Calculated properties

YScIn2N4 [P21/m] | PBEsol | volume 12.6 Å³/atom
Ba2Y2Ge2O [I4/mmm], (100) face, 7.0 Å slab | r2SCAN+D3(BJ) (remark: doubtful: it includes the strain energy of another functional's geometry) | surface energy 1.18 J/m2
AgAl5 [P4/mmm], H_i[0] defect, supercell of 24 atoms, under aluminum-rich conditions | OFR2 (remark: doubtful: it includes the strain energy of another functional's geometry) | defect formation energy 0.66 eV
BaRh4SO7 [Cm], dopants close together | PBEsol (remark: doubtful) | net spin moment of the cell 0.241 μB | largest spin moment on one atom 0.093 μB
Pd2AgSb [Fm-3m], (110) surface, 11.4 Å film | LDA | density of states within about 0.2 eV of the Fermi level 0.525 states/eV per atom
ordered Mg0.5Cd0.5S [Cm] | PBEsol | hole mass (harmonic mean over directions) 0.568 m_e
Ca3Cu2Ni2As4 [P-3m1], Ti substituting for Ca (next to 6 As and 6 Cu), 1 in 9 | r2SCAN | density of states within about 0.4 eV of the Fermi level 0.418 states/eV per atom | spin polarisation near the Fermi level 15.26 % | net spin moment of the cell 1.209 μB | largest spin moment on one atom 1.314 μB
SrVSi2O7 [P21/m], Nb_V defect, substituted fraction x = 1/4 | HSE06 | largest spin moment on one atom 0.793 μB
Ga4Al2AsSb5 [P1], neutral Ga vacancy (site 2 of 4), 36-atom cell, from the pure elements | r2SCAN+SOC (remark: doubtful: it includes the strain energy of another functional's geometry) | defect formation energy 2.66 eV
Tl2Pd3Se4 [Fmmm], (001) face, 12.0 Å slab | r2SCAN | calculated band gap 0.80 eV
SrNbIr [P4/nmm], W substituting for Nb, 1 in 8 | OFR2 | density of states within about 0.4 eV of the Fermi level 0.783 states/eV per atom
alpha-dilithium oxide, Sc_Li defect, substituted fraction x = 1/32 | LDA (remark: doubtful: the moment doesn't fit the electron count, so bands are partly filled on this k-mesh) | net spin moment of the cell 1.408 μB | largest spin moment on one atom 0.292 μB
Ce2N2Se [P-3m1], (10-11) face, 9.1 Å slab | r2SCAN+D3(BJ)-ATM (remark: doubtful: it includes the strain energy of another functional's geometry) | surface energy 1.48 J/m2
InAl2P2Sb [I-4m2] | r2SCAN | energy of formation -0.41 eV/atom
ordered Mg0.5Hg0.5Se [Cm] | N12 | energy of formation -0.59 eV/atom
CoCl3 (cobaltic chloride) [C2/m], sheet, 3L | LDA | electron affinity 5.74 eV
YNi4Sn6 [I-42m] | r2SCAN | volume 19.4 Å³/atom
DyS (dysprosium monosulfide) [Fm-3m] | HSE06 (remark: not the ground state) | density of states within about 0.2 eV of the Fermi level 1.745 states/eV per atom | spin polarisation near the Fermi level -90.94 % | largest spin moment on one atom 4.260 μB
CrVP2O8F2 [P-1], v_P[0] defect, calculated in a cell of 28 atoms | PBEsol (remark: doubtful) | calculated widest gap near the Fermi level 0.500 eV
Mg2Sn2GeO8 [C2/m], (100) surface, 5.0 Å film | PBEsol | ionization energy 7.14 eV
Ca2NF (calcium nitride fluoride) [Fd-3m], (001) face, 4.9 Å slab | PBEsol+D3(BJ) (remark: doubtful: it includes the strain energy of another functional's geometry) | surface energy 1.07 J/m2
BaInTaO5 [C2/c], (110) face, 11.0 Å slab | HSE12s | electron affinity 2.05 eV
ZrI2 (zirconium(II) iodide), S_I defect (site 1 of 2) in a sheet, substituted fraction x = 1/24 | SevenNet-0 (machine-learned potential) | substitution energy -0.98 eV
TiNb4C4 [I4/m], (001) face, 8.9 Å slab | r2SCAN (remark: doubtful) | density of states within about 0.2 eV of the Fermi level 0.330 states/eV per atom
SrMgAgAl2 [Imm2], Mg_Sr[0] defect, 25 atoms per supercell, pure elements as reference | r2SCAN+D3(BJ) | defect formation energy 1.89 eV
LuFe2Si2 [I4/mmm], (100) surface, 7.7 Å film | r2SCAN | calculated band gap 0.00 eV
V2WRh [P4/mmm] | rVV10 (remark: doubtful: it includes the strain energy of another functional's geometry) | energy of formation -0.16 eV/atom
CuHg2AlTe4 [Pmn21] | HSE06 | calculated widest gap near the Fermi level 1.027 eV | calculated gap between filled and empty levels 1.027 eV
AlNbC2 [R-3m], (11-20) surface, 9.3 Å film | HISS (remark: doubtful: it includes the strain energy of another functional's geometry) | surface energy 2.98 J/m2
TiCo8 [I4/mmm] | PET-OMat-S (machine-learned potential) (remark: without LO-TO splitting) | top optical phonon 251 cm-1
CaY2HfAs4 [P2/m], neutral As vacancy (next to 2 Ca, 1 Hf and 3 Y), 32-atom cell | MS-B86bl | density of states within about 0.4 eV of the Fermi level 0.228 states/eV per atom
SrAu2Zn2 [P4/nmm] | r2SCAN | volume 21.3 Å³/atom